DFT results

rhombohedral ClLi₃S₄Sc₂ (R3̄m)
functional: r2SCAN meta-GGA
theoretical density: 2.57 g/cm^3
E_hull (compound itself excluded from the hull): 1 meV/atom
crystal binding energy relative to isolated atoms: 4.62 eV atom⁻¹

hexagonal Cd₃In₆Ir₂K (P6/mmm)
functional: r2SCAN meta-GGA
theoretical density: 8.28 g/cm^3
crystal binding energy relative to isolated atoms: 2.94 eV atom⁻¹
total DOS at the Fermi energy: 0.41 per eV per atom

triclinic C₂H₃N₂S₂ (P1)
functional: r²SCAN+D3
theoretical density: 1.57 g/cm^3

defect chalcopyrite Ga₂Te₄Zn
functional: r²SCAN+rVV10
theoretical density: 5.64 g/cm^3
E_hull (compound itself excluded from the hull): -17 meV/atom
crystal binding energy relative to isolated atoms: 2.98 eV atom⁻¹
experiment: density = 5.67 g/cm³ (defect chalcopyrite, structure type marked uncertain)